Calculated properties

non-crystalline Ga2O3, Ga atom (bonded to 4 O; 3.69 Å from the defect) at an O vacancy (charge +2; the missing O was bonded to 3 Ga; nearest metals Ga at 2.1 Å, Ga at 2.4 Å, Ga at 3.0 Å, Ga at 3.2 Å and Ga at 3.5 Å); HSE06 on r2SCAN geometries (remark: such values missed their lab check; a learned potential made the glass; the structure isn't a minimum in HSE06; includes a lasting rearrangement of the glass; the sign means little, as η is near 1); gallium-71 quadrupolar coupling C_Q: -16.0 MHz
isolated system of one neutral potassium atom and one neutral lanthanum atom, lowest electronic state found, interaction energy divided by the bare nuclear Coulomb repulsion; scalar-relativistic r2SCAN (remark: not checked against measurements; r2SCAN's free La atom has a configuration that isn't the lowest in CCSD(T)); screening function χ at an internuclear separation of 1.6 Å: 0.00224; screening function χ at an internuclear separation of 1.8 Å: 0.00132; screening function χ at an internuclear separation of 2 Å: 0.000748; screening function χ at an internuclear separation of 2.2 Å: 0.000397; screening function χ at an internuclear separation of 2.4 Å: 0.000195; screening function χ at an internuclear separation of 2.6 Å: 7.82e-05
isolated system of one neutral nitrogen atom and one neutral titanium atom, spin-polarized (unrestricted), lowest state found; scalar-relativistic PBE0 (remark: unlike r2SCAN's); 2M_S at R = 0.8 Å: 1
α-cristobalite SiO2(101) slab with a single-silanol surface coverage of 4.9 per nm², ordered monolayer of the silanetriol C11H24O3Si (O-H* + R-Si(OH)3 → O-Si(OH)2R* + H2O, R = undec-10-enyl); optB88-vdW on rev-vdW-DF2 geometries (remark: this kind of calculation missed its lab check; the silanes aren't cross-linked); most favorable packing density by energy per molecule (2.45 or 4.9): 2.45 molecules/nm²
Mg-doped polar orthorhombic Hf0.5Zr0.5O2 (Pca2₁) with Mg on 6.25% of cation sites and charge-compensating vacancies on 3.12% of O sites, (001) thin film under 0% epitaxial strain, equal biaxial, one Hf15Zr15Mg2O62 SQS supercell, single-domain, Cartesian 1 along the longest lattice vector of the polar cell, 3 along +P with fluorite as the zero of polarization; PBEsol (remark: not checked against measurements); d33,f along the film normal: -1.93 pm/V
O2_S substitutional complex in monolayer 1T-HfS2 without substrate; HSE06 (remark: a charge is only barely stable); q at EF = E_VBM + Eg/2: 0.00 e; most positive stable charge state: 2 e; lowest thermodynamically stable charge state: -2 e
OBO* → BO* + O* on Ru(10-15); r2SCAN+rVV10//rev-vdW-DF2 (remark: the same calculation in rev-vdW-DF2 missed its lab check); activation energy (Ea) relative to the adsorbed reactant state: 1.18 eV
Hf(OiPr)4 adsorbed on bare Co(0001), coverage 0.68 × 10¹⁴ cm⁻², molecular state; vdW-DF2 (remark: the same calculation in r2SCAN+rVV10 missed its lab check; counts from the monomer, though the vapour can be largely dimers); electronic adsorption energy ΔE_ads, exothermic negative: -1.19 eV
the reaction MoCl5* → MoCl4* + Cl* on Mo(110) precovered with 3.6 CH3 per nm², 1.12 nm² cell; harmonic transition-state theory on r2SCAN+rVV10//rev-vdW-DF2 (remark: the same calculation in rev-vdW-DF2 missed its lab check on clean surfaces' barriers; a bond is so stretched that an adsorbate may be little more than its pieces; an adsorbed state may be short-lived; it may split as it lands; the saddle has no imaginary mode on a rigid slab; the layer rearranges into a higher form than its reference, and a lower one may exist; may be too fast, as any rise to the separated fragments isn't counted); 200 °C forward rate constant, log10(k/s⁻¹): 10.6; 300 °C forward rate constant, log10(k/s⁻¹): 10.9; 400 °C forward rate constant, log10(k/s⁻¹): 11.2
gas-phase dissociative ionization e⁻ + GeF4(NCMe) → GeF3(NCMe)⁺ + F + 2 e⁻, NCMe: acetonitrile; ωB97M-V//ωB97X-D3(BJ) (remark: not checked against measurements); thermochemical threshold Eth(0 K): 11.98 eV
2H-molybdenum disulphide, Ce_Mo; r2SCAN+rVV10 with HSE06 band edges (remark: less sure for a partly filled d or f shell; not checked against measurements); (1−/2−) level relative to the valence band maximum: 0.80 eV; (1−/2−) level's depth below the conduction band minimum: 0.68 eV
dissociation of CH2NH2* into CHNH2* and H* on Si-terminated hexagonal MoSi2(10-11); rev-vdW-DF2 (remark: this method missed its lab check; the surface itself rearranges); activation energy (Ea) relative to the adsorbed reactant state: 0.78 eV
ferroelectric orthorhombic hafnia, (H_i–V_O) defect complex, ground-state structure at each charge state q; r2SCAN (remark: not checked against measurements); lowest eigenvalue of the elastic dipole tensor in charge state -1, with the Fermi level at the VBM (positive for lattice expansion): -0.7 eV; middle eigenvalue of the elastic dipole tensor, charge state -1, EF at the valence band maximum (positive for lattice expansion): 1.8 eV; largest eigenvalue of the defect force-dipole tensor at charge -1, with the Fermi level at the valence band edge (positive when the defect expands the lattice): 3.9 eV
non-crystalline In2O3, O atom (bonded to 4 In at 2.17 to 2.27 Å), undefected host, quenched structure no. 1; HSE06 on r2SCAN geometries (remark: such values missed their lab check; a learned potential made the glass); C_Q (e²qQ/h) of ¹⁷O: 4.23 MHz
gaseous TiCpMe⁻, quartet, anion of: (cyclopentadienyl)(methyl)titanium; r2SCAN-D4//ωB97X-D3(BJ) (remark: the doublet is spin-contaminated, so the true gap may differ much; a ground state's spin is unsure; more diffuse functions might bind the anion more); relative electronic energy of the doublet state (quartet = 0): 0.23 eV
gas-phase reaction BCl2(NEt2) → BCl2(NHEt) + C2H4; r2SCAN-D4//PBE0-D3(BJ) (remark: not checked against measurements); enthalpy of activation, ΔH‡, at T = 298 K for one step: 317.3 kJ/mol
alpha-gallium nitride, Co_Ga; r2SCAN (remark: this charge state isn't settled); closest cobalt–nitrogen distance, charge state +1: 1.90 Å; off-centre displacement of the Co atom at charge +1: 0.00 Å
oxygen interstitial defect in a-In-Zn-O, In/Zn = 1/2, at a site where it rests at charge 0 as a peroxide ion, with O bonded to Zn at 2.00 Å, Zn at 2.07 Å, In at 2.24 Å, and O bonded to In at 2.19 Å, In at 2.51 Å; HSE06 (relaxed in HSE06) (remark: a learned potential made the glass; not checked against measurements, and a related check on crystals missed; one site in one model); (0/2−) level relative to the valence band maximum: 1.42 eV
reaction of H2O2 with Ge(OH)(GeH3)(SiH3)2 in water to give H2O and Ge(OH)(GeH3)(SiH3)(OSiH3), undissociated species, c = 1 mol/L, pure H2O as implicit solvent only; r2SCAN-D4/SMD//B3LYP-D4 (remark: checked against only a few measurements); Gibbs free energy of reaction at 25 °C: -433.5 kJ/mol
amorphous Al2O3 with 7.2×10¹⁴ OH/cm², reaction [C8H17S]* + MoCl5 → Cl* + [C8H17S]MoCl4 at a full inhibitor layer of 1-octanethiol (bound by OctSH + OH* → C8H17S* + H2O; 4.5 per nm²), less one molecule per cell,, lateral cell area 1.11 nm², under 10 Pa of gas; transition-state theory on optB88-vdW//r2SCAN+rVV10 (remark: not checked against measurements; in the adsorbed product the ligand only bridges to the surface; one patch of a glass that a learned potential made; the slab has a lower form; with estimated vibrations); Arrhenius activation energy of the gaseous product's desorption step, 400 °C: 1.51 eV; lg(k_des/s⁻¹) for gaseous product desorption, T = 400 °C: 10.4
SiBr4 on an initially clean (100) surface of TiN, coverage 0.86 per nm², reacted: split into SiBr3 (on Ti) and Br (on Ti), 1 Br-Si bond opened; vdW-DF2 (remark: the same calculation in r2SCAN+rVV10 missed its lab check; other products may be lower); reactive adsorption energy from the gas (negative if exothermic): -2.88 eV
InGaZnO4 (amorphous, low density, 5.24 g/cm³), Ga atom (bonded to 5 O at 1.85 to 2.15 Å), undefected host, quenched structure no. 2; LAK on r2SCAN geometries (remark: such values missed their lab check; a learned potential made the glass); gallium-71 quadrupolar coupling C_Q: -17.4 MHz
gas-phase reaction Ba(OtBu)2 → Ba(OtBu) + OtBu; a collision-limit estimate on r2SCAN-D4//PBE0-D3(BJ) (remark: not checked against measurements); log10(k∞,max/s⁻¹) at 200 °C: -23.9; log10(k∞,max/s⁻¹) at 300 °C: -16.5; log10(k∞,max/s⁻¹) at 400 °C: -11.4
gas-phase reaction SiH3(OH) → SiH2 + H2O; ωB97M-V//PBE0-D3(BJ) (remark: not checked against measurements); enthalpy of activation, ΔH‡, at T = 298 K for one step: 327.6 kJ/mol; single-step Gibbs free energy barrier at 298 K and 1 bar: 326 kJ/mol; single-step Gibbs free energy barrier at 500 K and 1 bar: 325 kJ/mol; single-step Gibbs free energy barrier at 700 K and 1 bar: 325 kJ/mol